Computed values

PBE gives the (001) surface plane of rocksalt NbC (4.4 Å thick film) an E_vac − E_F of 3.32 eV. In the lab, NbC (Fm-3m) shows a work function of 4.02 eV (298 K).

rVV10 predicts that an isolated sheet of Mn2SbPSe6 in #146 (number of layers: 1) has an average nearest-neighbor distance of 2.461 Å, an out-of-plane distance between the outermost atoms of 3.622 Å and a cell parameter a of 6.550 Å.